Formula; Case; Method; Remark; Quadrupole coupling C_Q of ¹⁷O [MHz]
amorphous In-Ga-Zn oxide (In:Ga:Zn = 2:3:1); O atom (bonded to 3 Ga at 1.83 to 1.96 Å), defect-free, quenched sample 3; r²SCAN with semicore states; "such values missed their lab check; a learned potential made the glass"; 4.18